bare (100) face of TiN, MoO2Cl2 adsorbed on a full inhibitor layer of 1,3-dimethylimidazol-2-ylidene (bound by IMe → C5H7N2* + ½ H2; 3.4 per nm²), 1.78 nm² cell by rev-vdW-DF2//r²SCAN+rVV10 (remark: not checked against measurements; its electronic state is in doubt) → molecular adsorption energy (negative if bound) -2.96 eV
Rh in Fm$\bar{3}$m, cubic, Rh-site Ga impurity at the 60° dislocation (b = 1/2⟨110⟩), Burgers vector 1/2⟨110⟩, line along ⟨110⟩, glide plane (111), one defect per 8.0 Å of line by r²SCAN on PBEsol geometries (remark: this method missed its lab check in other metals) → binding energy to the dislocation (positive if they attract) 0.28 eV
SiF$_2$(ads) → SiF(ads) + F(ads) on Si-terminated Mo$_3$Si(110) by RPBE//rev-vdW-DF2 → activation barrier from the adsorbed reactant 0.65 eV, energy of the transition state relative to the gas-phase reactant -0.90 eV
SrTiO$_3$ in Pm$\bar{3}$m, cubic, cubic perovskite structure, in shear on (110) along [001], other stresses relaxed by r2SCAN (remark: in r2SCAN the structure is unstable, or nearly so, even before it's strained) → true shear stress (at 21% shear strain) 25.3 GPa, true shear stress (at 24.5% shear strain) 29.2 GPa, true shear stress (at 28% shear strain) 32.7 GPa, true shear stress (at 31.5% shear strain) 35.6 GPa, true shear stress (at 35% shear strain) 37.9 GPa, true shear stress (at 38.5% shear strain) 39.4 GPa
InP in F$\bar{4}$3m, cubic, gallium replacing indium at the intrinsic stacking fault on the (111) plane, charge 0, relative to its site in the bulk by PBEsol on rescaled r²SCAN geometries (VASP) (remark: not checked against measurements) → site energy (0.4 Å from the fault's middle towards the cation face, in hexagonal stacking) 0.018 eV, site energy (3.0 Å from the fault's middle towards the anion face, in hexagonal stacking) 0.019 eV, site energy (3.9 Å from the fault's middle towards the cation face, in cubic stacking) 0.000 eV
a-In–Ga–Zn–O with cation ratio In:Ga:Zn = 2:1:3, O atom (bonded to 1 In, 1 Ga and 2 Zn; 3.34 Å from the defect) at an O vacancy (charge 0; the missing O was bonded to 1 In, 1 Ga and 2 Zn; nearest metals Ga at 1.7 Å, In at 1.9 Å, Zn at 2.0 Å, Zn at 2.6 Å and Ga at 2.8 Å) by r2SCAN (remark: such values missed their lab check; a learned potential made the glass; it may ionize in a larger cell; the sign means little, as η is near 1) → quadrupole coupling C_Q of ¹⁷O -3.51 MHz, field-gradient asymmetry η 0.94
Hf$_{0.5}$Zr$_{0.5}$O$_2$ in the monoclinic P21/c structure, Ca content 3.12% of cation sites, oxygen-vacancy content 1.56% compensating and 3.12% uncompensated, per oxygen site, stress-free, one quasi-random Zr16Hf15CaO61 cell by r²SCAN+rVV10 → density 7.700 g/cm³, effective polar phonon frequency 342 cm-1
rutile SnO$_2$ in P4$_2$/mnm, tetragonal, H$_{\mathrm{O}}$, charge +1, no free-carrier scattering, averaged over directions by PBEsol (partly with r²SCAN force constants) + T-matrix and Boltzmann transport (remark: the same calculation in r2SCAN missed its lab check on dopants that give free carriers; the defect's scattering is probably a little low; rough, as a distortion around the defect is nearly unstable) → lattice thermal conductivity at 300 K (1e17 defects/cm³) 38.3 W/(m K), lattice thermal conductivity at 300 K (1e18 defects/cm³) 38.1 W/(m K), lattice thermal conductivity at 300 K (1e19 defects/cm³) 35.9 W/(m K), lattice thermal conductivity at 300 K (1e20 defects/cm³) 26.4 W/(m K), lattice thermal conductivity at 300 K (1e21 defects/cm³) 11.2 W/(m K)